Computed values

Calculations on MoP in P-6m2 with r²SCAN yield a square-wire resistivity ρ (w = 8 nm, T = 300 K) of 17.2 micro-ohm cm, a τ_Drude (300 K, r2SCAN, SOC-corrected where applicable) of 14.5 fs, a Ziman resistivity ρ_e-ph at T = 77 K (r²SCAN plus SOC correction, if any) of 0.96 micro-ohm cm, a plasma frequency (r2SCAN, with any SOC correction) of 5.51 eV, a temperature coefficient of the phonon-limited resistivity at room temperature (r2SCAN, with any spin-orbit correction) of 0.411 % per K and a resistivity anisotropy ρ_max/ρ_min (r2SCAN, with any spin-orbit correction) of 1.38. Calculations on rhombohedral ordered Hf0.5Zr0.5N in R-3m with PBEsol yield a square-wire resistivity ρ (w = 8 nm, T = 300 K) of 20.8 micro-ohm cm. With PBEsol, we obtain for trigonal TiV2C3 in P-3m1 a square-wire resistivity ρ (w = 8 nm, T = 300 K) of 48.2 micro-ohm cm. Calculations on trigonal LiTi5C4O2 in P-3m1 with PBEsol yield a square-wire resistivity ρ (w = 8 nm, T = 300 K) of 24.6 micro-ohm cm. Calculations on Ti2AlN in P63/mmc with PBEsol yield a square-wire resistivity ρ (w = 8 nm, T = 300 K) of 30.1 micro-ohm cm. Calculations on hexagonal Sc2SnN in P63/mmc with PBEsol yield a square-wire resistivity ρ (w = 8 nm, T = 300 K) of 21.9 micro-ohm cm. With PBEsol, we obtain for orthorhombic CsIn2SbAs in Pmmn a square-wire resistivity ρ (w = 8 nm, T = 300 K) of 26.6 micro-ohm cm.